{"formula": "Mn23C6", "sg": "Fm-3m", "case": "substitutional Fe on the Mn site (Fe_Mn) (3-fold site), 1 of 23 replaced", "xc": "r2SCAN", "remark": "doubtful", "density of states within about 0.4 eV of the Fermi level [states/eV per atom]": 0.712, "spin polarisation near the Fermi level [%]": 2.54, "net spin moment of the cell [μB]": 26.11, "largest spin moment on one atom [μB]": 3.580}
{"formula": "WAs2", "sg": "#12", "case": "Br atom occupying an As lattice site (6-fold site), 4.17% Br substitution", "xc": "PBEsol", "density of states within about 0.4 eV of the Fermi level [states/eV per atom]": 0.454}
{"formula": "La2NiAl4Ge2", "sg": "I4/mmm", "case": "Sr substituting for La, 1 in 8", "xc": "PBEsol", "remark": "doubtful: it relaxed to a cell whose proportions differ from the given one's by over 8%", "density of states within about 0.4 eV of the Fermi level [states/eV per atom]": 0.445}
{"formula": "PtScO4", "sg": "P-1", "xc": "r2SCAN", "density of states within about 0.4 eV of the Fermi level [states/eV per atom]": 0.515}
{"formula": "InZrHfMg", "sg": "Pmmm", "xc": "r2SCAN", "density of states within about 0.4 eV of the Fermi level [states/eV per atom]": 0.759, "energy of mixing from MgZr2In and MgHf2In in the P4/mmm structure [meV/atom]": -2.980}
{"formula": "ordered PdAl0.9375Ga0.0625", "sg": "Fm-3m", "xc": "LDA", "density of states within about 0.4 eV of the Fermi level [states/eV per atom]": 0.334}
{"formula": "Ge3C4", "sg": "Cm", "case": "substitutional Si on the Ge site (Si_Ge) (site 4 of 6), 1 of 18 replaced", "xc": "LDA", "density of states within about 0.4 eV of the Fermi level [states/eV per atom]": 0.163}
{"formula": "rutile vanadium dioxide", "sg": "P42/mnm", "case": "substitutional C on the O site (C_O), 1 of 16 replaced", "xc": "PBEsol", "density of states within about 0.4 eV of the Fermi level [states/eV per atom]": 0.517, "spin polarisation near the Fermi level [%]": 60.13, "net spin moment of the cell [μB]": 5.901, "largest spin moment on one atom [μB]": 0.831}